Si-Ge bond oxidation by H₂O₂(aq) (SiGe under native oxide, cluster model Si(OSiH₃)(GeH₃)₂-GeH₃), 3 additional explicit water molecules, 1 M etchant, stepwise oxidation / ωB97M-V/C-PCM//B3LYP-D4 (remark: this method missed its lab check; in ωB97M-V/SMD it lies below a neighboring minimum, so is no barrier from that side) / free energy of TS1 with respect to the isolated reactants at 25 °C (Si–O formation with 2 H transfers): 89.3 kJ/mol
aqueous-phase reaction of OH⁻ with SiHF₂-SiH₃ (Si cluster model) that breaks the Si-Si bond, associative pathway, 3 additional explicit waters, etchant concentration 1 mol/L / LC-ωPBE-D3(BJ)/SMD//B3LYP-D4 (remark: this method missed its lab check; no saddle was found, so a constrained structure stands in for it) / Gibbs free energy of the first transition state (Si-O bond formation and H transfer) relative to the separated reactants at 25 °C: 37.0 kJ/mol
Si-Si bond oxidation by H₂O₂ in water (silicon cluster model Si(SiH₃)₂(OH)-SiH₃), 2 additional explicit water molecules, 1 M etchant, stepwise oxidation / DLPNO-CCSD(T)/CBS//B3LYP-D4 plus ωB97M-V/SMD solvation (remark: this method missed its lab check; in ωB97M-V/SMD it lies below a neighboring minimum, so is no barrier from that side) / free energy of TS1 with respect to the isolated reactants at 25 °C (Si–O formation with 2 H transfers): 101.1 kJ/mol
Si-N bond breaking by acid hydrolysis (H₃O⁺ in water, Si3N4 cluster model Si(NHSiH₃)₂(NH₂)-NHSiH₃), associative pathway, 3 additional explicit waters, etchant concentration 1 mol/L / LC-ωPBE-D3(BJ)/SMD//B3LYP-D4 (remark: this method missed its lab check; no saddle was found, so a constrained structure stands in for it) / Gibbs energy of activation Δ‡G for TS1 measured from the isolated reactants (formation of the Si-O bond, 25 °C): 14.8 kJ/mol
aqueous cleavage of the Si-O bond of Si(OSiH3)2(CH3)-OSiH3 (a cluster model of a low-k organosilicate) by H2O2 (keeping its O-O bond), associative pathway, 3 additional explicit waters, etchant concentration 1 mol/L / r2SCAN-D4/SMD//B3LYP-D4 (remark: this method missed its lab check; in ωB97M-V/SMD it lies below a neighboring minimum, so is no barrier from that side) / free energy of TS1 with respect to the isolated reactants at 25 °C (Si–O formation with 2 H transfers): 90.1 kJ/mol / ΔG(separated reactants → TS2) for Si–O bond cleavage with 2 transfers of H at 25 °C: 89.3 kJ/mol
the aqueous oxidation of the Si-Si bond of SiH2(OH)-SiH2F (a cluster model of silicon) by peracetic acid, 3 further explicit waters, etchant at 1 mol/L, multistep oxidation / ωB97M-V/C-PCM//B3LYP-D4 (remark: this method missed its lab check; in ωB97M-V/SMD it lies below a neighboring minimum, so is no barrier from that side) / Gibbs free energy of the first transition state (Si-O bond formation and H transfer) relative to the separated reactants at 25 °C: 31.3 kJ/mol
reaction of the NH₂O⁻ anion with SiF₃–OSiH₃ (model compound for SiO₂) that cleaves the Si–O linkage in water, associative pathway, 3 additional explicit waters, etchant concentration 1 mol/L / PBE0-D3(BJ)/SMD//B3LYP-D4 (remark: this method missed its lab check; no saddle was found, so a constrained structure stands in for it; in ωB97M-V/SMD it lies below a neighboring minimum, so is no barrier from that side) / Gibbs free energy of the first transition state (Si-N bond formation and H transfer) relative to the separated reactants at 25 °C: 35.9 kJ/mol
reaction of the OH⁻ anion with SiF₃–OSi(OH)₂F (model compound for SiO₂) that cleaves the Si–O linkage in water, associative pathway, 3 additional explicit waters, etchant concentration 1 mol/L / PBE0-D3(BJ)/SMD//B3LYP-D4 (remark: this method missed its lab check; the vibrations don't confirm a saddle) / Gibbs energy of activation Δ‡G for TS1 measured from the isolated reactants (formation of the Si-O bond, 25 °C): -23.5 kJ/mol
Si-O cleavage by aqueous HF₂⁻ etchant in a SiF₃-OB(OH)₂ cluster model of BSG (borosilicate glass), associative pathway, 3 additional explicit waters, etchant concentration 1 mol/L / ωB97M-V/SMD//B3LYP-D4 (remark: this method missed its lab check; no saddle was found, so a constrained structure stands in for it) / Gibbs energy of activation Δ‡G for TS1 measured from the isolated reactants (formation of the Si-F bond, 25 °C): 17.9 kJ/mol
aqueous cleavage of the Si-O bond of SiF3-OSO2OH (a cluster model of SiO2 in sulfuric acid) by HF2⁻, associative pathway, 3 additional explicit waters, etchant concentration 1 mol/L / PBE0-D3(BJ)/SMD//B3LYP-D4 (remark: this method missed its lab check; no saddle was found, so a constrained structure stands in for it) / Gibbs energy of activation Δ‡G for TS1 measured from the isolated reactants (formation of the Si-F bond, 25 °C): -62.7 kJ/mol
the aqueous oxidation of the Si-Ge bond of Si(OSiH3)(GeH3)2-GeH3 (a cluster model of SiGe under its native oxide) by HO2⁻, 3 further explicit waters, etchant at 1 mol/L, multistep oxidation / ωB97M-V/C-PCM//B3LYP-D4 (remark: this method missed its lab check; no saddle was found, so a constrained structure stands in for it; in ωB97M-V/SMD it lies below a neighboring minimum, so is no barrier from that side) / Gibbs energy of activation Δ‡G for TS1 measured from the isolated reactants (formation of the Si-O bond, 25 °C): 23.1 kJ/mol
aqueous cleavage of the Si-As bond of Si(OH)3-AsH2 (a cluster model of arsenic-doped silicon) by water, associative pathway in pure water, 3 extra explicit H2O / LC-ωPBE-D3(BJ)/SMD//B3LYP-D4 (remark: this method missed its lab check; in ωB97M-V/SMD it lies below a neighboring minimum, so is no barrier from that side) / Gibbs energy of activation Δ‡G for TS1 measured from the isolated reactants (formation of the Si-O bond, 25 °C): 62.1 kJ/mol / free energy of the third transition state (2 hydrogen transfers) relative to the isolated reactants at 25 °C: 64.6 kJ/mol
aqueous cleavage of the Si-Si bond of SiH-Si at a corner of a ten-atom cage cut from silicon and capped with H, as on a (111) face (a cluster model of silicon) by water, associative pathway in pure water, 3 extra explicit H2O / r2SCAN-D4/SMD//B3LYP-D4 (remark: this method missed its lab check; in ωB97M-V/SMD it lies below a neighboring minimum, so is no barrier from that side) / free energy of TS1 with respect to the isolated reactants at 25 °C (Si–O formation with 2 H transfers): 103.4 kJ/mol / free energy of the third transition state (2 hydrogen transfers) relative to the isolated reactants at 25 °C: 110.1 kJ/mol
Ge-H cleavage by OH⁻(aq) in GeH₃-H, associative pathway, 3 additional explicit waters, etchant concentration 1 mol/L / ωB97M-V/SMD//B3LYP-D4 (remark: this method missed its lab check; in ωB97M-V/SMD it lies below a neighboring minimum, so is no barrier from that side) / Gibbs energy of activation Δ‡G for TS1 measured from the isolated reactants (formation of the Ge-O bond, 25 °C): 101.0 kJ/mol
the aqueous cleavage of the Si-O bond of Si(OH)3-OSi(OH)3 (a cluster model of SiO2) by water, 4 further explicit waters, in pure water, associative path / ωB97M-V/C-PCM//B3LYP-D4 (remark: this method missed its lab check; in ωB97M-V/SMD it lies below a neighboring minimum, so is no barrier from that side) / free energy of TS1 with respect to the isolated reactants at 25 °C (Si–O formation with 2 H transfers): 85.4 kJ/mol / Gibbs free energy of TS2 (Si–O bond cleavage with H transfer) relative to the separated reactants at 25 °C: 76.1 kJ/mol
wet-etch reaction in which aqueous H₃O⁺ hydrolyzes the P-O bond of PO(OH)₂-OPO(OH)₂ (a molecular model of phosphosilicate glass), associative pathway, 3 additional explicit waters, etchant concentration 1 mol/L / LC-ωPBE-D3(BJ)/SMD//B3LYP-D4 (remark: this method missed its lab check; in ωB97M-V/SMD it lies below a neighboring minimum, so is no barrier from that side; probably too high, as the hydronium must stay beside the bond) / Gibbs free energy of the first transition state (P-O bond formation and H transfer) relative to the separated reactants at 25 °C: 74.3 kJ/mol